Simulation summary

Pd6AlSb [P4/mmm] was studied in DFT (r2SCAN), where its cell length a equals 3.945 Å, its c-axis length equals 7.887 Å, its theoretical density equals 10.65 g/cm³ and its mean distance to the closest neighbouring atom equals 2.750 Å.
Mn5V3 [Cmmm] was studied in AM05 (remark: doubtful: it includes the strain energy of another functional's geometry), where its E_form equals 0.14 eV/atom.